Computed values

Cu3Ag (space group P4/nmm) by DFT (r2SCAN) -> lightness in the CIE L*a*b* color space 86, CIELAB a* (+ red, − green) 3, b* coordinate in CIELAB colour space 7, colour coordinate C* (CIELAB) 8
Ba₃Sb₂O (space group Cmcm) by r2SCAN+rVV10 -> distance between the nearest barium and oxygen atoms 2.56 Å, smallest antimony–antimony separation d_min 2.86 Å
Fe2Co3Ir2 (space group C2/m), 193Ir Mössbauer spectrum by DFT (r2SCAN) -> Ir isomer shift relative to Ir metal 0.74 mm/s
ZnY₄Si₃ (space group Pmm2) by DFT (r2SCAN) -> density of states at the Fermi level 0.48 per eV per atom
UCeTl₂S₄ (space group P2/m) by hybrid DFT (HSE06) -> theoretical bandgap 1.42 eV
Th2Co7 (space group R-3m) by DFT (r2SCAN) -> bandgap calculated with spin–orbit coupling (SOC) 0.00 eV
CoTaTe2 (space group P3m1) by r2SCAN+rVV10 -> ratio of bulk modulus to shear modulus 1.99, longitudinal acoustic velocity 3.14 km/s, speed of sound (transverse waves) 1.72 km/s, average sound velocity 1.92 km/s, Debye temperature θ_D 199 K, minimum lattice thermal conductivity κ_min 0.44 W m-1 K-1
MoRh2Ir (space group Amm2) by DFT (r2SCAN) -> mean atomic volume 14.1 Å³ per atom